Relaxed structures from a DFT study of these cases:
- a 2-atom Zn cluster on bare wurtzite ZnO(10-10)
- a single Zn adatom on bare wurtzite ZnO(10-10)
- a 3-atom Zn cluster on bare wurtzite ZnO(10-10)
- a 4-atom Zn cluster on bare wurtzite ZnO(10-10)
- a 5-atom Zn cluster on bare wurtzite ZnO(10-10)
- a 6-atom Zn cluster on bare wurtzite ZnO(10-10)

They can include metastable forms and reference structures, such as a clean host or a free molecule. Learned potentials proposed many of the starting structures, and made any amorphous part.

A slab (O64Zn69), relaxed in PBEsol with the first 64 atoms held:
133
Lattice="12.9027 0 0 0 10.3924 0 0 0 27.8" pbc="T T F"
O 1.607 1.972 2
O 4.833 1.972 2
O 8.059 1.972 2
O 11.284 1.972 2
O 1.607 7.168 2
O 4.833 7.168 2
O 8.059 7.168 2
O 11.284 7.168 2
Zn 1.607 0.163 2.344
Zn 4.833 0.163 2.344
Zn 8.059 0.163 2.344
Zn 11.284 0.163 2.344
Zn 1.607 5.359 2.344
Zn 4.833 5.359 2.344
Zn 8.059 5.359 2.344
Zn 11.284 5.359 2.344
Zn 3.22 2.578 2.815
Zn 6.446 2.578 2.815
Zn 9.671 2.578 2.815
Zn 12.897 2.578 2.815
Zn 3.22 7.774 2.815
Zn 6.446 7.774 2.815
Zn 9.671 7.774 2.815
Zn 12.897 7.774 2.815
O 3.22 4.541 2.964
O 6.446 4.541 2.964
O 9.671 4.541 2.964
O 12.897 4.541 2.964
O 3.22 9.737 2.964
O 6.446 9.737 2.964
O 9.671 9.737 2.964
O 12.897 9.737 2.964
O 3.22 1.941 4.765
O 6.446 1.941 4.765
O 9.671 1.941 4.765
O 12.897 1.941 4.765
O 3.22 7.137 4.765
O 6.446 7.137 4.765
O 9.671 7.137 4.765
O 12.897 7.137 4.765
Zn 3.22 5.179 4.878
Zn 6.446 5.179 4.878
Zn 9.671 5.179 4.878
Zn 12.897 5.179 4.878
Zn 3.22 10.376 4.878
Zn 6.446 10.376 4.878
Zn 9.671 10.376 4.878
Zn 12.897 10.376 4.878
Zn 1.607 2.556 5.675
Zn 4.833 2.556 5.675
Zn 8.059 2.556 5.675
Zn 11.284 2.556 5.675
Zn 1.607 7.752 5.675
Zn 4.833 7.752 5.675
Zn 8.059 7.752 5.675
Zn 11.284 7.752 5.675
O 1.607 4.53 5.758
O 4.833 4.53 5.758
O 8.059 4.53 5.758
O 11.284 4.53 5.758
O 1.607 9.726 5.758
O 4.833 9.726 5.758
O 8.059 9.726 5.758
O 11.284 9.726 5.758
O 4.812 7.125 7.548
O 1.633 1.945 7.589
O 4.833 1.942 7.557
O 8.062 1.939 7.559
O 11.267 1.948 7.59
Zn 11.29 5.148 7.648
Zn 1.608 5.155 7.648
Zn 4.804 5.156 7.621
Zn 8.074 5.17 7.619
O 1.623 7.135 7.574
O 8.055 7.144 7.572
O 11.29 7.13 7.573
Zn 1.605 10.36 7.644
Zn 4.819 10.373 7.616
Zn 8.065 10.368 7.619
Zn 11.293 10.364 7.642
Zn 6.406 7.751 8.448
Zn 9.676 7.774 8.445
Zn 0.003 2.58 8.458
Zn 3.261 2.57 8.526
Zn 6.445 2.573 8.476
Zn 9.636 2.586 8.501
O 6.445 4.542 8.508
Zn 0.01 7.775 8.457
Zn 3.24 7.775 8.499
O 6.443 9.719 8.529
O 3.223 4.538 8.581
O 12.897 4.544 8.581
O 9.662 4.553 8.581
O 3.231 9.748 8.575
O 9.662 9.742 8.575
O 12.896 9.741 8.583
O 6.448 1.945 10.322
O 6.385 7.13 10.34
O 0.007 1.944 10.392
O 3.3 1.95 10.443
O 9.609 1.983 10.429
Zn 6.418 5.14 10.355
O 9.68 7.13 10.383
O 12.9 7.137 10.388
O 3.253 7.158 10.393
Zn 6.409 10.384 10.352
Zn 9.703 0.022 10.457
Zn 9.686 5.148 10.5
Zn 3.208 5.185 10.487
Zn 12.901 5.164 10.539
Zn 0.003 10.371 10.54
Zn 3.197 10.371 10.47
Zn 8.016 7.852 10.926
Zn 1.651 2.755 10.979
Zn 11.28 2.755 10.979
Zn 1.629 7.954 10.984
Zn 11.295 7.982 10.966
O 8.052 9.701 11.34
Zn 8.003 2.57 11.418
O 4.837 4.54 11.367
O 1.621 4.566 11.358
O 8.027 4.59 11.361
O 11.276 4.565 11.367
O 4.838 9.692 11.395
O 1.622 9.768 11.37
O 11.263 9.787 11.361
Zn 4.893 2.592 11.471
Zn 4.818 7.743 11.48
Zn 5.223 5.837 12.936
Zn 7.744 0.236 13.032
Zn 5.136 0.392 12.962
Zn 7.244 4.502 13.202
Zn 6.511 2.243 13.471

A slab (O64Zn69), relaxed in rev-vdW-DF2 with the first 64 atoms held:
133
Lattice="12.9027 0 0 0 10.3924 0 0 0 27.8" pbc="T T F"
O 1.607 1.972 2
O 4.833 1.972 2
O 8.059 1.972 2
O 11.284 1.972 2
O 1.607 7.168 2
O 4.833 7.168 2
O 8.059 7.168 2
O 11.284 7.168 2
Zn 1.607 0.163 2.344
Zn 4.833 0.163 2.344
Zn 8.059 0.163 2.344
Zn 11.284 0.163 2.344
Zn 1.607 5.359 2.344
Zn 4.833 5.359 2.344
Zn 8.059 5.359 2.344
Zn 11.284 5.359 2.344
Zn 3.22 2.578 2.815
Zn 6.446 2.578 2.815
Zn 9.671 2.578 2.815
Zn 12.897 2.578 2.815
Zn 3.22 7.774 2.815
Zn 6.446 7.774 2.815
Zn 9.671 7.774 2.815
Zn 12.897 7.774 2.815
O 3.22 4.541 2.964
O 6.446 4.541 2.964
O 9.671 4.541 2.964
O 12.897 4.541 2.964
O 3.22 9.737 2.964
O 6.446 9.737 2.964
O 9.671 9.737 2.964
O 12.897 9.737 2.964
O 3.22 1.941 4.765
O 6.446 1.941 4.765
O 9.671 1.941 4.765
O 12.897 1.941 4.765
O 3.22 7.137 4.765
O 6.446 7.137 4.765
O 9.671 7.137 4.765
O 12.897 7.137 4.765
Zn 3.22 5.179 4.878
Zn 6.446 5.179 4.878
Zn 9.671 5.179 4.878
Zn 12.897 5.179 4.878
Zn 3.22 10.376 4.878
Zn 6.446 10.376 4.878
Zn 9.671 10.376 4.878
Zn 12.897 10.376 4.878
Zn 1.607 2.556 5.675
Zn 4.833 2.556 5.675
Zn 8.059 2.556 5.675
Zn 11.284 2.556 5.675
Zn 1.607 7.752 5.675
Zn 4.833 7.752 5.675
Zn 8.059 7.752 5.675
Zn 11.284 7.752 5.675
O 1.607 4.53 5.758
O 4.833 4.53 5.758
O 8.059 4.53 5.758
O 11.284 4.53 5.758
O 1.607 9.726 5.758
O 4.833 9.726 5.758
O 8.059 9.726 5.758
O 11.284 9.726 5.758
O 1.631 1.946 7.611
O 4.833 1.941 7.578
O 8.061 1.938 7.579
O 11.269 1.95 7.611
Zn 4.805 5.144 7.645
Zn 8.074 5.158 7.645
O 1.62 7.136 7.596
O 4.812 7.125 7.567
O 8.054 7.143 7.592
O 11.291 7.131 7.593
Zn 4.818 10.36 7.641
Zn 8.066 10.355 7.644
Zn 1.606 5.145 7.675
Zn 11.291 5.138 7.675
Zn 1.603 10.351 7.67
Zn 11.294 10.355 7.668
Zn 0.003 2.568 8.52
Zn 6.444 2.554 8.537
Zn 6.405 7.736 8.509
Zn 0.009 7.762 8.519
Zn 9.675 7.76 8.5
Zn 3.261 2.554 8.583
Zn 9.637 2.571 8.558
O 3.222 4.536 8.636
O 6.445 4.539 8.561
O 12.897 4.545 8.644
O 9.663 4.551 8.638
Zn 3.24 7.758 8.556
O 3.229 9.745 8.628
O 6.443 9.717 8.582
O 9.664 9.74 8.628
O 12.896 9.742 8.645
O 6.447 1.945 10.402
Zn 6.416 5.118 10.431
O 6.376 7.123 10.415
Zn 6.412 10.372 10.428
Zn 9.697 0.003 10.532
O 0.006 1.944 10.47
O 3.304 1.945 10.517
O 9.608 1.978 10.501
O 9.68 7.126 10.451
O 12.899 7.137 10.466
O 3.256 7.152 10.463
Zn 3.203 10.355 10.543
Zn 9.681 5.132 10.578
Zn 3.215 5.166 10.561
Zn 12.901 5.153 10.624
Zn 0.003 10.359 10.624
Zn 1.655 2.732 11.129
Zn 11.276 2.73 11.131
Zn 8.011 7.83 11.053
Zn 1.634 7.928 11.132
Zn 11.29 7.957 11.118
O 8.044 9.696 11.444
Zn 8.002 2.562 11.523
O 4.844 4.54 11.485
O 1.626 4.563 11.475
O 8.019 4.595 11.475
O 11.272 4.561 11.487
O 4.846 9.701 11.499
O 1.627 9.764 11.484
O 11.257 9.784 11.478
Zn 4.896 2.58 11.578
Zn 4.815 7.742 11.583
Zn 5.11 0.363 13.14
Zn 5.195 5.848 13.099
Zn 7.784 0.191 13.213
Zn 7.301 4.549 13.387
Zn 6.527 2.248 13.609

A slab (O64Zn69), relaxed in PBEsol with the first 64 atoms held:
133
Lattice="12.9027 0 0 0 10.3924 0 0 0 27.8" pbc="T T F"
O 1.607 1.972 2
O 4.833 1.972 2
O 8.059 1.972 2
O 11.284 1.972 2
O 1.607 7.168 2
O 4.833 7.168 2
O 8.059 7.168 2
O 11.284 7.168 2
Zn 1.607 0.163 2.344
Zn 4.833 0.163 2.344
Zn 8.059 0.163 2.344
Zn 11.284 0.163 2.344
Zn 1.607 5.359 2.344
Zn 4.833 5.359 2.344
Zn 8.059 5.359 2.344
Zn 11.284 5.359 2.344
Zn 3.22 2.578 2.815
Zn 6.446 2.578 2.815
Zn 9.671 2.578 2.815
Zn 12.897 2.578 2.815
Zn 3.22 7.774 2.815
Zn 6.446 7.774 2.815
Zn 9.671 7.774 2.815
Zn 12.897 7.774 2.815
O 3.22 4.541 2.964
O 6.446 4.541 2.964
O 9.671 4.541 2.964
O 12.897 4.541 2.964
O 3.22 9.737 2.964
O 6.446 9.737 2.964
O 9.671 9.737 2.964
O 12.897 9.737 2.964
O 3.22 1.941 4.765
O 6.446 1.941 4.765
O 9.671 1.941 4.765
O 12.897 1.941 4.765
O 3.22 7.137 4.765
O 6.446 7.137 4.765
O 9.671 7.137 4.765
O 12.897 7.137 4.765
Zn 3.22 5.179 4.878
Zn 6.446 5.179 4.878
Zn 9.671 5.179 4.878
Zn 12.897 5.179 4.878
Zn 3.22 10.376 4.878
Zn 6.446 10.376 4.878
Zn 9.671 10.376 4.878
Zn 12.897 10.376 4.878
Zn 1.607 2.556 5.675
Zn 4.833 2.556 5.675
Zn 8.059 2.556 5.675
Zn 11.284 2.556 5.675
Zn 1.607 7.752 5.675
Zn 4.833 7.752 5.675
Zn 8.059 7.752 5.675
Zn 11.284 7.752 5.675
O 1.607 4.53 5.758
O 4.833 4.53 5.758
O 8.059 4.53 5.758
O 11.284 4.53 5.758
O 1.607 9.726 5.758
O 4.833 9.726 5.758
O 8.059 9.726 5.758
O 11.284 9.726 5.758
O 1.583 1.943 7.584
O 4.85 1.936 7.58
O 8.059 1.933 7.55
O 11.287 1.935 7.553
Zn 4.825 5.161 7.64
Zn 8.035 5.161 7.62
Zn 11.308 5.17 7.624
O 1.611 7.135 7.574
O 4.858 7.141 7.58
O 8.047 7.131 7.553
O 11.281 7.145 7.568
Zn 4.835 10.352 7.65
Zn 8.053 10.364 7.625
Zn 11.288 10.365 7.629
Zn 1.611 5.151 7.651
Zn 1.604 10.359 7.65
Zn 3.22 2.573 8.453
Zn 6.482 2.561 8.506
Zn 9.67 2.58 8.471
Zn 12.857 2.59 8.507
O 6.439 4.53 8.543
O 9.67 4.545 8.477
Zn 9.643 7.749 8.471
Zn 3.235 7.777 8.455
Zn 6.48 7.766 8.52
Zn 12.895 7.767 8.464
O 9.671 9.717 8.543
O 3.223 4.538 8.567
O 12.897 4.554 8.569
O 3.217 9.741 8.575
O 6.46 9.736 8.573
O 12.882 9.737 8.585
O 9.669 1.921 10.302
Zn 9.71 5.141 10.347
O 3.218 1.938 10.383
O 6.503 1.914 10.41
O 12.834 1.969 10.422
Zn 6.42 5.171 10.443
O 3.235 7.132 10.38
O 6.506 7.144 10.42
O 9.649 7.14 10.358
O 12.889 7.139 10.395
Zn 9.627 10.357 10.387
Zn 0.011 0.012 10.483
Zn 12.874 5.143 10.528
Zn 3.226 5.158 10.526
Zn 6.448 10.329 10.484
Zn 3.225 10.364 10.538
Zn 4.868 2.738 10.961
Zn 1.587 2.764 10.965
Zn 4.869 7.939 10.983
Zn 11.255 7.902 11.004
Zn 1.619 7.96 10.966
O 8.065 4.484 11.225
O 4.85 4.55 11.335
O 1.602 4.574 11.34
O 11.242 4.554 11.312
Zn 8.113 2.563 11.393
Zn 11.209 2.663 11.368
O 8.071 9.642 11.424
O 1.587 9.768 11.351
O 4.846 9.753 11.357
O 11.263 9.756 11.421
Zn 8.097 7.686 11.533
Zn 8.279 0.548 12.904
Zn 10.954 0.666 12.912
Zn 8.444 5.612 12.857
Zn 9.64 3.119 13.526
Zn 9.551 1.206 14.999

A slab (O64Zn69), relaxed in rev-vdW-DF2 with the first 64 atoms held:
133
Lattice="12.9027 0 0 0 10.3924 0 0 0 27.8" pbc="T T F"
O 1.607 1.972 2
O 4.833 1.972 2
O 8.059 1.972 2
O 11.284 1.972 2
O 1.607 7.168 2
O 4.833 7.168 2
O 8.059 7.168 2
O 11.284 7.168 2
Zn 1.607 0.163 2.344
Zn 4.833 0.163 2.344
Zn 8.059 0.163 2.344
Zn 11.284 0.163 2.344
Zn 1.607 5.359 2.344
Zn 4.833 5.359 2.344
Zn 8.059 5.359 2.344
Zn 11.284 5.359 2.344
Zn 3.22 2.578 2.815
Zn 6.446 2.578 2.815
Zn 9.671 2.578 2.815
Zn 12.897 2.578 2.815
Zn 3.22 7.774 2.815
Zn 6.446 7.774 2.815
Zn 9.671 7.774 2.815
Zn 12.897 7.774 2.815
O 3.22 4.541 2.964
O 6.446 4.541 2.964
O 9.671 4.541 2.964
O 12.897 4.541 2.964
O 3.22 9.737 2.964
O 6.446 9.737 2.964
O 9.671 9.737 2.964
O 12.897 9.737 2.964
O 3.22 1.941 4.765
O 6.446 1.941 4.765
O 9.671 1.941 4.765
O 12.897 1.941 4.765
O 3.22 7.137 4.765
O 6.446 7.137 4.765
O 9.671 7.137 4.765
O 12.897 7.137 4.765
Zn 3.22 5.179 4.878
Zn 6.446 5.179 4.878
Zn 9.671 5.179 4.878
Zn 12.897 5.179 4.878
Zn 3.22 10.376 4.878
Zn 6.446 10.376 4.878
Zn 9.671 10.376 4.878
Zn 12.897 10.376 4.878
Zn 1.607 2.556 5.675
Zn 4.833 2.556 5.675
Zn 8.059 2.556 5.675
Zn 11.284 2.556 5.675
Zn 1.607 7.752 5.675
Zn 4.833 7.752 5.675
Zn 8.059 7.752 5.675
Zn 11.284 7.752 5.675
O 1.607 4.53 5.758
O 4.833 4.53 5.758
O 8.059 4.53 5.758
O 11.284 4.53 5.758
O 1.607 9.726 5.758
O 4.833 9.726 5.758
O 8.059 9.726 5.758
O 11.284 9.726 5.758
O 1.586 1.945 7.606
O 4.848 1.939 7.601
O 8.063 1.935 7.574
O 11.284 1.937 7.578
Zn 8.037 5.151 7.643
Zn 11.305 5.158 7.648
O 1.613 7.136 7.594
O 4.854 7.142 7.601
O 8.047 7.132 7.573
O 11.278 7.145 7.59
Zn 8.053 10.354 7.647
Zn 1.612 5.141 7.676
Zn 4.824 5.152 7.664
Zn 4.83 10.344 7.673
Zn 1.608 10.351 7.674
Zn 11.29 10.355 7.651
Zn 3.221 2.563 8.513
Zn 9.671 2.562 8.54
O 9.668 4.543 8.541
Zn 9.642 7.739 8.528
Zn 3.233 7.765 8.516
Zn 12.895 7.751 8.516
Zn 6.48 2.551 8.556
Zn 12.859 2.578 8.559
O 3.223 4.541 8.632
O 6.441 4.533 8.602
O 12.897 4.556 8.628
Zn 6.477 7.754 8.569
O 3.217 9.743 8.64
O 6.457 9.736 8.623
O 9.672 9.721 8.599
O 12.884 9.734 8.636
O 9.67 1.93 10.4
Zn 9.699 5.125 10.43
O 9.634 7.137 10.433
O 3.221 1.939 10.461
O 6.503 1.919 10.476
O 12.835 1.964 10.489
Zn 6.428 5.16 10.518
O 3.233 7.135 10.46
O 6.506 7.146 10.486
O 12.891 7.136 10.464
Zn 6.447 10.323 10.546
Zn 0.007 10.386 10.548
Zn 9.636 10.353 10.462
Zn 3.226 5.149 10.611
Zn 12.874 5.13 10.606
Zn 3.226 10.354 10.623
Zn 1.585 2.739 11.111
Zn 4.871 2.724 11.107
Zn 1.615 7.941 11.116
Zn 4.871 7.92 11.127
Zn 11.249 7.868 11.13
O 8.067 4.498 11.371
O 11.237 4.563 11.43
Zn 8.107 2.567 11.502
Zn 11.218 2.658 11.485
O 1.602 4.568 11.461
O 4.857 4.555 11.455
O 8.076 9.668 11.52
O 11.261 9.74 11.518
O 1.582 9.77 11.471
O 4.854 9.754 11.474
Zn 8.087 7.71 11.625
Zn 8.388 5.67 13.028
Zn 8.204 0.565 13.057
Zn 11.057 0.646 13.069
Zn 9.671 3.189 13.76
Zn 9.578 1.142 15.173

A slab (O64Zn70), relaxed in r2SCAN+rVV10 with the first 64 atoms held:
134
Lattice="12.9027 0 0 0 10.3924 0 0 0 27.8" pbc="T T F"
O 1.607 1.972 2
O 4.833 1.972 2
O 8.059 1.972 2
O 11.284 1.972 2
O 1.607 7.168 2
O 4.833 7.168 2
O 8.059 7.168 2
O 11.284 7.168 2
Zn 1.607 0.163 2.344
Zn 4.833 0.163 2.344
Zn 8.059 0.163 2.344
Zn 11.284 0.163 2.344
Zn 1.607 5.359 2.344
Zn 4.833 5.359 2.344
Zn 8.059 5.359 2.344
Zn 11.284 5.359 2.344
Zn 3.22 2.578 2.815
Zn 6.446 2.578 2.815
Zn 9.671 2.578 2.815
Zn 12.897 2.578 2.815
Zn 3.22 7.774 2.815
Zn 6.446 7.774 2.815
Zn 9.671 7.774 2.815
Zn 12.897 7.774 2.815
O 3.22 4.541 2.964
O 6.446 4.541 2.964
O 9.671 4.541 2.964
O 12.897 4.541 2.964
O 3.22 9.737 2.964
O 6.446 9.737 2.964
O 9.671 9.737 2.964
O 12.897 9.737 2.964
O 3.22 1.941 4.765
O 6.446 1.941 4.765
O 9.671 1.941 4.765
O 12.897 1.941 4.765
O 3.22 7.137 4.765
O 6.446 7.137 4.765
O 9.671 7.137 4.765
O 12.897 7.137 4.765
Zn 3.22 5.179 4.878
Zn 6.446 5.179 4.878
Zn 9.671 5.179 4.878
Zn 12.897 5.179 4.878
Zn 3.22 10.376 4.878
Zn 6.446 10.376 4.878
Zn 9.671 10.376 4.878
Zn 12.897 10.376 4.878
Zn 1.607 2.556 5.675
Zn 4.833 2.556 5.675
Zn 8.059 2.556 5.675
Zn 11.284 2.556 5.675
Zn 1.607 7.752 5.675
Zn 4.833 7.752 5.675
Zn 8.059 7.752 5.675
Zn 11.284 7.752 5.675
O 1.607 4.53 5.758
O 4.833 4.53 5.758
O 8.059 4.53 5.758
O 11.284 4.53 5.758
O 1.607 9.726 5.758
O 4.833 9.726 5.758
O 8.059 9.726 5.758
O 11.284 9.726 5.758
O 4.822 7.123 7.537
O 1.624 1.946 7.578
O 4.818 1.947 7.551
O 8.073 1.935 7.552
O 11.286 1.952 7.601
Zn 11.286 5.141 7.648
Zn 1.6 5.154 7.642
Zn 4.812 5.155 7.615
Zn 8.08 5.172 7.616
O 1.614 7.136 7.568
O 8.058 7.146 7.569
O 11.283 7.131 7.574
Zn 1.593 10.37 7.625
Zn 4.827 10.383 7.605
Zn 8.071 10.365 7.623
Zn 11.288 10.369 7.647
Zn 6.407 7.757 8.447
Zn 0.027 2.582 8.507
Zn 3.237 2.593 8.528
Zn 6.442 2.572 8.453
Zn 9.644 2.572 8.512
O 6.451 4.542 8.485
Zn 3.245 7.743 8.485
Zn 0.004 7.759 8.459
Zn 9.672 7.776 8.451
O 3.22 9.722 8.52
O 6.442 9.723 8.516
O 9.661 4.543 8.572
O 12.895 4.548 8.571
O 3.222 4.557 8.556
O 0 9.731 8.584
O 9.665 9.744 8.591
O 6.452 1.933 10.281
Zn 6.418 5.149 10.329
O 6.381 7.138 10.325
Zn 3.253 10.376 10.349
O 0.039 1.953 10.42
O 3.291 1.951 10.394
O 9.614 1.968 10.441
O -0.001 7.123 10.392
O 9.663 7.129 10.384
O 3.263 7.153 10.374
Zn 6.399 10.381 10.35
Zn 9.685 0.005 10.496
Zn 0.018 5.12 10.532
Zn 9.676 5.136 10.492
Zn 3.205 5.157 10.471
Zn 12.886 10.388 10.496
Zn 11.293 2.725 11.01
Zn 8.001 7.84 10.962
Zn 1.638 7.878 11.002
Zn 11.286 7.936 10.993
O 1.634 4.518 11.331
O 4.847 4.545 11.334
O 8.016 4.573 11.33
O 11.274 4.552 11.335
O 11.279 9.755 11.342
Zn 1.683 2.644 11.354
Zn 4.88 2.594 11.433
Zn 7.98 2.553 11.392
O 1.647 9.737 11.367
O 4.824 9.706 11.351
O 8.023 9.694 11.362
Zn 4.818 7.751 11.511
Zn 2.128 0.634 12.879
Zn 5.201 5.816 12.924
Zn 4.821 0.482 12.972
Zn 7.535 0.129 13.072
Zn 7.254 4.466 13.178
Zn 6.419 2.211 13.406

A slab (O64Zn70), relaxed in r2SCAN+rVV10 with the first 64 atoms held:
134
Lattice="12.9027 0 0 0 10.3924 0 0 0 27.8" pbc="T T F"
O 1.607 1.972 2
O 4.833 1.972 2
O 8.059 1.972 2
O 11.284 1.972 2
O 1.607 7.168 2
O 4.833 7.168 2
O 8.059 7.168 2
O 11.284 7.168 2
Zn 1.607 0.163 2.344
Zn 4.833 0.163 2.344
Zn 8.059 0.163 2.344
Zn 11.284 0.163 2.344
Zn 1.607 5.359 2.344
Zn 4.833 5.359 2.344
Zn 8.059 5.359 2.344
Zn 11.284 5.359 2.344
Zn 3.22 2.578 2.815
Zn 6.446 2.578 2.815
Zn 9.671 2.578 2.815
Zn 12.897 2.578 2.815
Zn 3.22 7.774 2.815
Zn 6.446 7.774 2.815
Zn 9.671 7.774 2.815
Zn 12.897 7.774 2.815
O 3.22 4.541 2.964
O 6.446 4.541 2.964
O 9.671 4.541 2.964
O 12.897 4.541 2.964
O 3.22 9.737 2.964
O 6.446 9.737 2.964
O 9.671 9.737 2.964
O 12.897 9.737 2.964
O 3.22 1.941 4.765
O 6.446 1.941 4.765
O 9.671 1.941 4.765
O 12.897 1.941 4.765
O 3.22 7.137 4.765
O 6.446 7.137 4.765
O 9.671 7.137 4.765
O 12.897 7.137 4.765
Zn 3.22 5.179 4.878
Zn 6.446 5.179 4.878
Zn 9.671 5.179 4.878
Zn 12.897 5.179 4.878
Zn 3.22 10.376 4.878
Zn 6.446 10.376 4.878
Zn 9.671 10.376 4.878
Zn 12.897 10.376 4.878
Zn 1.607 2.556 5.675
Zn 4.833 2.556 5.675
Zn 8.059 2.556 5.675
Zn 11.284 2.556 5.675
Zn 1.607 7.752 5.675
Zn 4.833 7.752 5.675
Zn 8.059 7.752 5.675
Zn 11.284 7.752 5.675
O 1.607 4.53 5.758
O 4.833 4.53 5.758
O 8.059 4.53 5.758
O 11.284 4.53 5.758
O 1.607 9.726 5.758
O 4.833 9.726 5.758
O 8.059 9.726 5.758
O 11.284 9.726 5.758
O 8.035 1.929 7.548
O 8.052 7.13 7.548
O 11.277 7.129 7.546
O 4.854 1.942 7.586
O 11.286 1.95 7.569
O 1.621 1.953 7.579
Zn 1.62 5.168 7.638
Zn 4.848 5.163 7.646
Zn 8.043 5.17 7.618
Zn 11.28 5.168 7.617
O 1.604 7.144 7.581
O 4.856 7.143 7.586
Zn 1.638 10.37 7.616
Zn 4.826 10.354 7.648
Zn 8.01 10.352 7.616
Zn 11.284 10.372 7.602
Zn 9.633 2.553 8.45
Zn 12.897 2.599 8.438
Zn 3.245 2.592 8.465
Zn 6.479 2.57 8.529
O 9.666 4.518 8.526
Zn 3.234 7.779 8.452
Zn 6.49 7.766 8.519
Zn 9.662 7.762 8.473
Zn 12.86 7.766 8.461
O 0.009 9.74 8.505
O 9.66 9.73 8.46
O 6.463 4.543 8.586
O 3.226 4.556 8.579
O 12.888 4.558 8.565
O 3.204 9.749 8.609
O 6.431 9.737 8.585
O 9.641 1.935 10.327
O 9.665 7.118 10.304
Zn 9.638 10.331 10.306
Zn 12.864 10.376 10.338
O 0.008 1.954 10.378
O 3.218 1.953 10.405
O 6.507 1.97 10.434
Zn 0.001 5.231 10.447
Zn 9.628 5.164 10.359
O 6.519 7.13 10.42
O 3.231 7.181 10.396
O 12.837 7.198 10.38
Zn 3.244 5.199 10.523
Zn 6.468 5.152 10.494
Zn 3.225 10.381 10.532
Zn 6.428 10.388 10.495
Zn 4.87 2.75 11.013
Zn 11.245 2.665 10.998
Zn 1.614 2.814 10.985
Zn 1.584 7.908 10.987
Zn 4.901 7.941 11.003
O 11.261 9.758 11.211
O 1.587 4.628 11.327
O 4.852 4.574 11.346
O 8.068 9.727 11.311
O 8.088 4.472 11.442
O 11.279 4.529 11.358
Zn 11.215 7.775 11.391
O 1.538 9.774 11.436
O 4.824 9.76 11.357
Zn 8.112 2.494 11.541
Zn 8.103 7.779 11.453
Zn 8.679 0.439 12.911
Zn 8.427 5.636 12.976
Zn 10.965 5.577 13.016
Zn 0.468 10.059 13.091
Zn 10.955 9.771 13.326
Zn 9.682 7.654 13.441

A slab (O64Zn70), relaxed in r2SCAN+rVV10 with the first 64 atoms held:
134
Lattice="12.9027 0 0 0 10.3924 0 0 0 27.8" pbc="T T F"
O 1.607 1.972 2
O 4.833 1.972 2
O 8.059 1.972 2
O 11.284 1.972 2
O 1.607 7.168 2
O 4.833 7.168 2
O 8.059 7.168 2
O 11.284 7.168 2
Zn 1.607 0.163 2.344
Zn 4.833 0.163 2.344
Zn 8.059 0.163 2.344
Zn 11.284 0.163 2.344
Zn 1.607 5.359 2.344
Zn 4.833 5.359 2.344
Zn 8.059 5.359 2.344
Zn 11.284 5.359 2.344
Zn 3.22 2.578 2.815
Zn 6.446 2.578 2.815
Zn 9.671 2.578 2.815
Zn 12.897 2.578 2.815
Zn 3.22 7.774 2.815
Zn 6.446 7.774 2.815
Zn 9.671 7.774 2.815
Zn 12.897 7.774 2.815
O 3.22 4.541 2.964
O 6.446 4.541 2.964
O 9.671 4.541 2.964
O 12.897 4.541 2.964
O 3.22 9.737 2.964
O 6.446 9.737 2.964
O 9.671 9.737 2.964
O 12.897 9.737 2.964
O 3.22 1.941 4.765
O 6.446 1.941 4.765
O 9.671 1.941 4.765
O 12.897 1.941 4.765
O 3.22 7.137 4.765
O 6.446 7.137 4.765
O 9.671 7.137 4.765
O 12.897 7.137 4.765
Zn 3.22 5.179 4.878
Zn 6.446 5.179 4.878
Zn 9.671 5.179 4.878
Zn 12.897 5.179 4.878
Zn 3.22 10.376 4.878
Zn 6.446 10.376 4.878
Zn 9.671 10.376 4.878
Zn 12.897 10.376 4.878
Zn 1.607 2.556 5.675
Zn 4.833 2.556 5.675
Zn 8.059 2.556 5.675
Zn 11.284 2.556 5.675
Zn 1.607 7.752 5.675
Zn 4.833 7.752 5.675
Zn 8.059 7.752 5.675
Zn 11.284 7.752 5.675
O 1.607 4.53 5.758
O 4.833 4.53 5.758
O 8.059 4.53 5.758
O 11.284 4.53 5.758
O 1.607 9.726 5.758
O 4.833 9.726 5.758
O 8.059 9.726 5.758
O 11.284 9.726 5.758
O 8.072 1.927 7.537
O 1.609 1.938 7.571
O 4.837 1.949 7.567
O 11.275 1.942 7.572
Zn 1.608 5.168 7.644
Zn 4.819 5.168 7.622
Zn 8.059 5.178 7.609
Zn 11.293 5.178 7.625
O 1.62 7.142 7.591
O 4.825 7.13 7.551
O 8.059 7.136 7.552
O 11.264 7.149 7.587
Zn 1.609 10.345 7.642
Zn 4.814 10.368 7.614
Zn 8.08 10.351 7.614
Zn 11.288 10.352 7.64
Zn 3.225 2.578 8.448
Zn 6.484 2.561 8.448
Zn 12.891 2.579 8.441
Zn 9.643 2.568 8.475
O 6.443 4.525 8.52
O 9.672 4.543 8.542
Zn 3.258 7.776 8.503
Zn 6.441 7.765 8.476
Zn 9.627 7.776 8.511
Zn 12.89 7.78 8.463
O 6.443 9.734 8.48
O 3.225 4.544 8.591
O 12.889 4.548 8.589
O 3.228 9.745 8.57
O 9.671 9.742 8.56
O 12.9 9.742 8.569
O 6.511 1.925 10.321
O 6.438 7.145 10.312
Zn 6.468 10.325 10.329
O 3.229 1.934 10.379
O 0.011 1.957 10.377
O 9.615 1.987 10.37
Zn 6.484 5.2 10.353
Zn 9.623 5.168 10.39
O 9.609 7.133 10.413
O 12.868 7.148 10.405
O 3.278 7.169 10.42
Zn 9.661 0.004 10.457
Zn 0.008 5.189 10.503
Zn 3.212 5.21 10.488
Zn 3.223 10.337 10.49
Zn 0.003 10.362 10.514
Zn 4.896 2.641 10.953
Zn 11.261 2.67 10.973
Zn 1.627 2.771 10.987
Zn 1.618 7.934 11
Zn 11.223 7.97 11.008
O 8.053 9.728 11.319
O 1.619 9.755 11.337
O 4.874 9.775 11.335
O 11.264 9.794 11.315
O 4.86 4.492 11.362
O 8.033 4.512 11.355
O 11.26 4.535 11.392
O 1.618 4.584 11.354
Zn 4.885 7.738 11.441
Zn 8.044 2.564 11.503
Zn 8.013 7.771 11.477
Zn 7.674 0.595 12.904
Zn 5.316 5.387 13.037
Zn 10.434 4.996 13.146
Zn 8.081 5.626 13.097
Zn 5.637 9.62 13.176
Zn 6.497 7.393 13.44
